crystal & space group & case & theory & remark & result \\
\hline
ordered Hf0.25Zr0.25Ti0.5O2(010) slab & #44 & 10.1 Å thick layer & PBEsol & doubtful: it includes the strain energy of another functional's geometry & surface energy γ 0.94 J/m^2 \\
ordered Ga0.25Al0.75N & #6 & - & optB88-vdW & doubtful: it includes the strain energy of another functional's geometry & ΔHf -1.42 eV/atom \\
ordered Cd0.4Hg0.6Se0.2Te0.8(100) slab & #44 & 6.8 Å thick layer & LAK & - & VBM depth below vacuum 5.21 eV \\
Ba2ScTaO6 & #25 & Cl-on-O substitution (Cl_O) (site 1 of 5), 1 out of 24 & PBEsol & - & a-axis length 4.229 Å; b 8.244 Å; unit-cell parameter c 4.075 Å; avg. dopant–NN distance (2 neighbors) 2.458 Å; ΔV/V (per-atom volumes) 2.802 % \\
ZrMoN2 & P-6m2 & (11-20) surface, 7.5 Å film & PBEsol & - & electron work function 3.77 eV \\
SnGe & F-43m & Al substituting for Sn, 12.5% Al & PBE+D3(BJ) & doubtful & near-Fermi-level density of states (DOS, window half-width ≈ 0.4 eV) 0.173 states/eV per atom \\
ZrSiO4 & I41/amd & (110) surface, 7.0 Å film & PBE0@PBE & - & computed minimum direct band gap 6.955 eV \\
PtNi2Cu2Al5(11-20) slab & #156 & 4.0 Å thick layer & PBE & - & electron work function 4.32 eV \\
Al2SnO5 & #63 & - & PBEsol & doubtful & hole conductivity effective mass (directional harmonic mean) 1.602 m0 \\
B2 RuTi(110) slab & - & 6.5 Å thick layer & PBEsol & doubtful: it includes the strain energy of another functional's geometry & surface energy γ 2.85 J/m^2 \\
ScZnAlO4(11-20) slab & #160 & 6.4 Å thick layer & PBE & doubtful: it includes the strain energy of another functional's geometry & surface energy γ 1.22 J/m^2 \\
ordered SnSe0.5Te0.5 & #166 & - & r²SCAN & doubtful: it includes the strain energy of another functional's geometry & ΔHf -0.33 eV/atom \\